First-principles data

| Crystal | Space group | Method | Remark | Energy of mixing from GeI2 and CdI2 in the R-3m structure [meV/atom] |
|---|---|---|---|---|
| CdGe3I8 | R-3m | LDA | doubtful: it includes the strain energy of another functional's geometry | 3.958 |